| formula | case | theory | remark | result |
|---|---|---|---|---|
| an antiparallel bilayer of HfSe2 sliding from AbC AcB to AbC BaC stacking | under a vertical pressure of 4 GPa, sites lettered from the bottom, anions in capitals | DFT-LDA | not checked against measurements | lattice constant (fixed at the lone layer's) 3.674 Å; change in the electrostatic potential step (vacuum above minus below) -269.5 mV; switchable 2D polarization (half the magnitude of the change in the vertical dipole per area) 1.193 pC/m; sliding barrier 35.18 meV per unit cell; sliding barrier per area 3.009 meV/Å²; peak interlayer shear stress 712 MPa |
| Σ3 (112) symmetric tilt grain boundary about the [1-10] axis in CsCl-type NiAl, with Co substituting for Al | GB solute coverage = 4.98 atoms nm⁻² | r2SCAN + Landauer transport | this method missed its lab check on pure metals' clean boundaries; the solute changed the boundary's structure; the functionals differ widely on the added resistance; what a magnetic solute adds depends strongly on the functional; the functionals differ on the solute's moment; may not be converged | specific resistance of one spin channel alone (spin up) 0.594 fΩ m²; specific resistance of one spin channel alone (spin down) 1.50 fΩ m² |
| gaseous Ge(NMe2)⁻ | triplet, anion of: (dimethylamido)germanium | B2GP-PLYP-D3(BJ)//ωB97X-D3(BJ) | the singlet is spin-contaminated, so the true gap may differ much; a ground state's spin is unsure | electronic energy of the singlet relative to the triplet 0.16 eV |
| zinc blende Si0.5Ge0.5 | Pd_Si, ordered-alloy cell, N↑ − N↓ equivalent to 0 μB with defect charge 0 and 1 μB with defect charge -1 | HSE06 hybrid DFT | the same atoms are lower as another defect; the spin is unsure; other motions may carry the capture; such barriers missed their lab check, and real ones can be far lower | Marcus capture barrier (hole capture at charge -1) 0.53 eV |
| amorphous Al2O3 with 7.2 OH per nm² | Si atom (bonded to 4 I, and to O of the surface) of intact adsorbed SiI4, coverage 0.90 per nm² | r2SCAN ΔSCF on r2SCAN+rVV10 geometries | not checked against measurements; one small patch, and a learned potential made the glass; the surface is metastable, as it has a lower form; at best metastable, as a reacted form is lower | core-level Si 2p3/2 binding-energy shift (relative to Si bonded to 4 I in gaseous SiI4) -1.69 eV; initial-state part of the Si 2p3/2 shift (relative to Si bonded to 4 I in gaseous SiI4) -0.88 eV; final-state (screening) part of the Si 2p3/2 shift (relative to Si bonded to 4 I in gaseous SiI4) -0.81 eV |
| amorphous In-Ga-Zn-O (In:Ga:Zn = 10:1:1) | In atom (bonded to 5 O; 2.64 Å from the defect) at interstitial H (charge +1; as a hydroxyl; nearest metals In at 2.6 Å, In at 2.7 Å, In at 2.8 Å, Ga at 3.0 Å and In at 3.2 Å) | HSE06 on r2SCAN geometries | such values missed their lab check, which had only other elements; a learned potential made the glass | quadrupole coupling C_Q of ¹¹⁵In 241 MHz |
| gas-phase ion-pair formation e⁻ + AlCl(OSiMe3) → Al(OSiMe3)⁺ + Cl⁻ + e⁻ | - | CCSD(T)//ωB97X-D3(BJ) | not checked against measurements | thermochemical threshold energy at 0 K 8.01 eV |
| the gas-phase ion-pair formation e⁻ + Mo(NtBu)2Me → Mo(NtBu)2⁺ + CH3⁻ + e⁻ | - | B2GP-PLYP-D3(BJ)//ωB97X-D3(BJ) | not checked against measurements; spin-contaminated | thermochemical threshold energy at 0 K 9.56 eV |